At the DFT-PBEsol level, CsNO3 (cesium nitrate) (space group R3m) shows a bulk elastic modulus of 13 GPa. When CsNO3 (P31) is measured, the bulk modulus is 19.2 GPa.